Calculated properties

| crystal | space group | case | method | result | experiment |
|---|---|---|---|---|---|
| Be2MgCdSe4 | I-4 | - | HISS | theoretical minimum direct band gap 3.837 eV; harmonic average of the effective mass of holes over crystal directions 0.395 mₑ; Voigt–Reuss–Hill shear modulus 32.22 GPa; Young's modulus E in the Hill approximation 83.19 GPa; elastic tensor component C11 102.6 GPa; elastic tensor component C12 52.12 GPa | - |
| monoclinic Hg2MgZn3S6 | Cm | applied [001]–[010] shear of +6.75% | HSE06 | theoretical minimum direct band gap 1.739 eV; ΔE vs. the undeformed cell 7.354 meV atom⁻¹; shear stress τ 1.566 GPa | - |
| Ba2ZrTiO6 | Fm-3m | - | revPBE0 | theoretical minimum direct band gap 4.673 eV | - |
| rhombohedral Ga4B3P7 | R3m | lattice parameters set to Ga4B3As7 values | HSE06 | theoretical minimum direct band gap 1.470 eV | - |
| monoclinic RbNaZnS2 | C2/c | - | HSE06 | theoretical minimum direct band gap 3.445 eV | - |
| tetragonal Be2SnSiP4 | I-4 | +3% equibiaxial strain in (001), other strain components zero | PBEsol | theoretical minimum direct band gap 1.231 eV | - |
| TaNSe | R-3m | - | PBEsol0 | theoretical minimum direct band gap 1.400 eV | - |
| 3R-molybdenum diselenide | - | uniaxially strained by -2% along [11-20] | GLLB-SC | theoretical minimum direct band gap 2.064 eV | unstrained MoSe2 (P63/mmc): smallest direct gap = 1.42 eV (bulk) |